r²SCAN+rVV10 gives the etch step *WCl3 + *Cl → WCl4(g) (the W is an adatom, and takes Cl from the terrace) on W(110) with a terrace Cl coverage of 3.5 nm⁻² (1.13 nm² cell) a zero-point correction to the activation barrier of -0.02 eV.
RPBE//rev-vdW-DF2 gives the reaction Ti(N(CH3)2)* → Ti(CH3NCH2)* + H* on Al-terminated γ-TiAl(110) (remark: this method puts whole depositions too far uphill) a reaction energy (each species adsorbed separately) of -0.16 eV.
B3LYP-D4/C-PCM gives the intermediate in the aqueous cleavage of the Si-O bond of Si(OH)-O at a corner of the cube Si8O12, whose other corners bear H (a cluster model of SiO2) by HF2⁻ (3 further explicit waters, etchant at 1 mol/L, associative path; at this point: adduct) a Si-O distance (bond to the leaving group) of 1.657 Å, a Si-F distance (new bond) of 1.911 Å and an angle between the new bond and the bond to the leaving group of 85 degrees.
r2SCAN predicts that pristine Si-terminated (001) surface of MnP-type RhSi (cut with its top layer 0.73 Å above the next (Si) layer, primitive surface cell) (remark: not checked against measurements) has a fraction of electrons reflected into another band of 0.06.
RPBE//rev-vdW-DF2 predicts that atomic C adsorbed on Ru(10-11) (remark: the same calculation in rev-vdW-DF2 missed its lab check) has a formation energy (against CH4(g) and H2(g)) of 0.89 eV.
PBEsol ΔSCF on r²SCAN+rVV10 geometries predicts that a surface Co atom (bonded to 7 Si; 0.7 Å below the surface's top heavy atom; one of 9 alike) of adsorbate-free (111) surface of CoSi$_2$ with Si/Co/Si as its top three atomic layers (remark: its lab check passed, but had no case like this; its calibration, in a metal, may not carry over) has a core-level Co 2p3/2 binding energy (from the Fermi level, calibrated to one measured line) of 778.30 eV.
HSE06 on r²SCAN+rVV10 geometries gives substitutional Ce_Hf defect at the (100) 180° domain wall of Pca2_1 HfO$_2$ (with the tetragonal pattern kept and the polar layers in register, charge 0, defect at (0, 0, 0) of the non-polar parent's cell, one defect per 51 Å² of wall) (remark: not checked against measurements) a size of its energy difference between the two domains of 0.004 eV.
r²SCAN+rVV10 predicts that the reaction Al-O + NH3 → Al-NH2 + H-O of one molecule with one Al-O bond in a-Zr$_2$Al$_2$O$_7$ (at one 1.85 Å bond picked as typical, with the attacked Al bonded to 6 O, and the leaving O to 2 Al and 1 Zr at angles of 111° and 114° to the bond) (remark: not checked against measurements; a learned potential made the glass; other bonds change too; the search is unsure in glasses with a metal) has an energy of the molecule beside the bond before it reacts (relative to the free gas and the empty glass) of 2.25 eV.
rev-vdW-DF2 gives the band of the skeletal bend at C bonded to two C and N (mixed with the bend of CH bonded to two C; the highest in wavenumber of 4 such; one mode per cell) at the reacting site after the step OH* + aniline → NHPh* + H2O on hydroxylated monoclinic HfO2(-111), with 2.3 terminal OH and 2.3 bridging OH per nm² (1.3 nm² cell) (remark: not checked against measurements; the product may have lower forms) an infrared intensity (per cell, field normal to the surface) of 24 km/mol.
G₀W₀@r²SCAN + r²SCAN relaxation energies predicts that Si on F's site in rutile MgF2 (space group P42/mnm) (remark: an unsure finite-size correction; the host's gap may be too narrow; not converged with the cell's size; not checked against measurements) has a transition level above valence band (+3/+2) of 7.25 eV and a transition level above valence band (+2/+1) of 7.60 eV.
rev-vdW-DF2 gives Ta(NH$_3$)Cl$_4$* dissociation to Ta(NH$_2$)Cl$_4$* + H* over ε-TaN(10$\bar{1}$1) with N termination a N-H distance in the transition state (breaking bond) of 1.49 Å, a magnitude of the transition state's imaginary frequency (rigid slab) of 1349 cm-1, a net Bader charge on the adsorbate in the transition state of -0.88 e and a zero-point correction to the forward barrier of -0.23 eV.
r2SCAN gives a Ga atom (bonded to 4 O; 3.86 Å from the defect) at an O vacancy (charge +2; the missing O was bonded to 2 In and 1 Ga; nearest metals Ga at 1.9 Å, In at 2.2 Å, In at 2.2 Å, In at 3.4 Å and In at 3.8 Å) in amorphous In-Ga-Zn oxide (In:Ga:Zn = 3:1:1) (remark: such values missed their lab check; a learned potential made the glass; includes a lasting rearrangement of the glass) a quadrupole coupling C_Q of ⁷¹Ga of 19.0 MHz and a field-gradient asymmetry η of 0.28.
LAK on r²SCAN geometries gives an O atom (bonded to 2 In and 1 Zn; to 2 In and 2 Zn without the defect; 2.68 Å from the defect) at an O vacancy (charge 0; the missing O was bonded to 1 In and 3 Zn; nearest metals In at 1.7 Å, Zn at 1.7 Å, Zn at 1.7 Å, Zn at 2.6 Å and Zn at 3.3 Å) in non-crystalline In-Zn oxide of metal composition In:Zn = 1:1 (remark: such values missed their lab check; a learned potential made the glass) a quadrupole coupling C_Q of ¹⁷O of 3.61 MHz.
PBEsol ΔSCF on r²SCAN+rVV10 geometries predicts that an F atom (in ClF; bonded to Cl) of reacted ClF3 (split into ClF (on O) and 2 × F (on Zr)) on OH-terminated m-ZrO$_2$($\bar{1}$11) (4.5 bridging OH nm⁻²) (coverage 0.75 per nm²) (remark: not checked against measurements; other products may be lower) has a core-level F 1s binding-energy shift (relative to F bonded to Cl in gaseous ClF3, the mean over its unlike such atoms) of -4.97 eV.
ωB97M-V/SMD//B3LYP-D4 gives the aqueous cleavage of the Si-N bond of Si(NHSiH3)3-NH2 (a cluster model of silicon nitride) by water (helped by NH4⁺) (3 further explicit waters, etchant at 1 mol/L, associative path) (remark: this method missed its lab check; the vibrations don't confirm a saddle) a Gibbs energy of the first transition state relative to the separated reactants (Si-O forms and H transfer, 25 °C) of 56.4 kJ/mol.
r²SCAN+rVV10 gives the etch step (*C)SiH3 + H(g) → *C• + SiH4(g) (H• breaking the last Si-C back bond, from the Si side; once the site has reacted with 2 H2) on H-terminated 4H-SiC(0001) (one H per surface Si atom) (0.98 nm² cell) (remark: not checked against measurements; on the hexagonally stacked one of this polytype's two terraces) an adsorption energy before reaction (negative if bound) of -0.07 eV.